Simulation summary

We ran PET-MAD-S 1.6 (machine-learned potential) on Ti₂V₂C₃ (titanium vanadium carbide) in C2/m, monoclinic (remark: without LO-TO splitting) and found that its highest-frequency Γ mode without LO–TO splitting is 686 cm^-1. We ran PET-MAD-S 1.6 (machine-learned potential) on SrCaSnPbTe4 in P2/m (remark: without LO-TO splitting) and found that its highest-frequency Γ mode without LO–TO splitting is 164 cm^-1.